Simulation summary

[r²SCAN] CdClI, F substituting for Cl in a sheet, 1 in 12 (remark: doubtful): E_vac − E_VBM = 6.70 eV
[r²SCAN] Pd3Sc2Mg (P-3m1): lattice constant a = 4.611 Å, lattice parameter c = 11.24 Å, crystallographic density Dx = 6.952 g/cm3, mean distance to the closest neighbouring atom = 2.786 Å, min. internuclear distance = 2.766 Å
[PBEsol+DMFT] FeMnLaSi2 (I-4m2): computed energy band gap = 0.00 eV
[GGA-PBEsol] HfMnAs2O8 (I-4m2) (remark: not the ground state): computed max. energy gap near EF = 0.858 eV, computed energy gap between occupied and unoccupied states = 0.858 eV
[r²SCAN+SOC] LaMg2Ca (Fm-3m), neutral Mg_Ca defect, 32-atom cell: near-Fermi-level density of states (DOS, window half-width ≈ 0.4 eV) = 0.787 states/eV per atom
[r²SCAN+D3(BJ)] Nb2Sn2S7Se (P3m1), Ga substituting for Nb (next to 3 S and 3 Se), 1 in 6: near-Fermi-level density of states (DOS, window half-width ≈ 0.4 eV) = 0.263 states/eV per atom
[GFN1-xTB (tight binding)] GeSi12C3 (Cm), Al_C defect (site 1 of 3), 1 in 6: near-Fermi-level density of states (DOS, window half-width ≈ 0.4 eV) = 0.176 states/eV per atom
[rVV10] SnAuAg(1 1 0) (F-43m), 9.0 Å film: computed energy band gap = 0.00 eV
[TASK] β-MoMgO4 (C2/m), In_Mg defect (site 1 of 2), 1 in 4: M_tot per cell = 1 Bohr magnetons, largest on-site spin moment = 0.385 Bohr magnetons
[GGA-PBEsol] InMo4CrV6 (Imm2): incompressibility = 219 GPa
[DFT-LDA] MnCu2SiS4 (I-42m): computed max. energy gap near EF = 0.488 eV, computed energy gap between occupied and unoccupied states = 0.488 eV
[GGA-PBEsol] AuRb4ICl2 (P2/m), S_Cl defect (site 2 of 2), 1 in 8: energy of substitution = 3.38 eV
[HSE06+D3(BJ)] TeOSe (P2_1/m), neutral V_O defect, 24-atom cell: computed max. energy gap near EF = 1.473 eV, computed energy gap between occupied and unoccupied states = 1.473 eV
[HSEsol] PdFeYSi2 (I-4m2), neutral V_Fe defect, 25-atom cell: near-Fermi-level density of states (DOS, window half-width ≈ 0.4 eV) = 0.289 states/eV per atom
[HSE] Ni2Y5Te (Fmmm), neutral V_Ni defect, 32-atom cell: near-Fermi-level density of states (DOS, window half-width ≈ 0.4 eV) = 0.701 states/eV per atom
[AM05] GaRuMg2 (P6_3/mmc), Ag_Ru defect, 1 in 8: near-Fermi-level density of states (DOS, window half-width ≈ 0.4 eV) = 0.550 states/eV per atom